Computed values

Q: What does r²SCAN give for a Ga atom (bonded to 4 O; 3.18 Å from the defect) at an O vacancy holding one H (charge -1; as H on metal; the missing O was bonded to 1 Ga and 3 Zn; nearest metals Zn at 1.7 Å, Zn at 1.9 Å, Ga at 2.2 Å, Zn at 2.6 Å and Ga at 3.2 Å) in amorphous gallium-zinc oxide (1:1 Ga:Zn) (remark: such values missed their lab check; a learned potential made the glass; metals trap two of the electrons)?
A: The ⁷¹Ga C_Q is 8.0 MHz and the EFG asymmetry parameter η is 0.79.